Computed values

According to r2SCAN, RbAgF3 in Pm-3m (-0.5% uniaxial strain along [111]) has a lowest zone-center optical phonon frequency (negative if imaginary) of 77.56 cm^-1.
According to PBEsol, low quartz (SiO2) (-2% [0001] uniaxial strain) has a lowest zone-center optical phonon frequency (negative if imaginary) of 125.4 cm^-1, a direction-averaged optical dielectric constant of 2.499, a mean long-wavelength refractive index of 1.581 and a ne − no of 0.003. Experiment gives unstrained SiO2 (quartz, P3121) a refractive index of 1.553 (at 589.3 nm, 293 K) and a size of the birefringence of 0.009 (amethyst quartz). Experiment gives unstrained SiO2 (α-quartz, P3121) an electronic permittivity of 2.4.
At the SevenNet-0 (machine-learned potential) level, GdLuO3 in P3m1, No. 156 shows a lowest zone-center optical phonon frequency (negative if imaginary) of 93.68 cm^-1.
According to PBEsol, NiAs-type SnCu (-1.5% [0001] uniaxial strain) has a lowest zone-center optical phonon frequency (negative if imaginary) of 116.5 cm^-1.